First-principles data

A Fe–B defect pair (Fe_Ga–B_Ga) in gallium(III) nitride (charge +1, spin 3, about C1 symmetry, nucleus: N with 3 Ga at 1.93 Å, 3.83 Å from the atom with the most spin) was studied in r²SCAN on HSE06 geometries (remark: a state with opposed spins is lower; not HSE06's ground state), where its ¹⁴N quadrupole coupling constant e²qQ/h equals 4.14 MHz and its local spin population from Voronoi analysis equals 0.778 electrons. Within r²SCAN on HSE06 geometries, Ge on Al's site next to a vacancy of N in wurtzite AlN (space group P63mc) (charge -1, spin 1/2, about Cs symmetry, nucleus: N with 3 Al at 1.87 to 1.90 Å and 1 Ge at 2.01 Å, 4.37 Å from the atom with the most spin, mean of 2 alike) (remark: this charge is never the stable one) is found to have a ¹⁴N quadrupole coupling constant e²qQ/h of 1.34 MHz and a local spin population from Voronoi analysis of 0.028 electrons. Within r²SCAN on HSE06 geometries, a Be–Al defect pair (Be_B–Al_B) in hexagonal boron nitride (at the measured lattice, charge +1, spin 1, about C1 symmetry, nucleus: N with 2 B at 1.42 Å and 1 Be at 1.55 Å, 2.54 Å from the atom with the most spin) is found to have a ¹⁴N quadrupole coupling constant e²qQ/h of -2.02 MHz and a local spin population from Voronoi analysis of 0.163 electrons.